First-principles data

MnCo₅Ga₂ in I4/mmm, -1% biaxial strain in the (110) plane / r2SCAN / net spin moment: 1.30 μ_B/atom
VPt₂Te₆ in P3̄m1 / TM / net spin moment: 0.19 μ_B/atom